First-principles data

According to HSE06, the N_{O}-Li_{i} complex in monoclinic Ga2O3 (charge +1, spin 1/2, on the O site with 3 Ga at a mean 1.87 Å, about C1 symmetry, nucleus: Ga with 5 O at 1.94 to 2.13 Å and 1 N at 1.95 Å, 1.95 Å from the atom with the most spin) (remark: the isotropic part lacks core polarization) has a principal ⁶⁹Ga hyperfine value (smallest in size) of -113 MHz, a principal ⁶⁹Ga hyperfine value (middle in size) of -119 MHz and a principal ⁶⁹Ga hyperfine value (largest in size) of -121 MHz. According to HSE06, Be on Ga's site next to Fe on Ga's site in wurtzite GaN (P63mc) (charge -1, spin 5/2, about C1 symmetry, nucleus: Ga with 4 N at 1.94 to 1.96 Å, 3.21 Å from the atom with the most spin, mean of 2 alike) (remark: the isotropic part lacks core polarization) has a principal ⁶⁹Ga hyperfine value (smallest in size) of 4.71 MHz, a principal ⁶⁹Ga hyperfine value (middle in size) of 5.49 MHz and a principal ⁶⁹Ga hyperfine value (largest in size) of 7.67 MHz.